inverse Heusler Fe2CoGe / r²SCAN (remark: without LO-TO splitting) / maximum zone-center phonon frequency (no LO-TO splitting) 273 cm⁻¹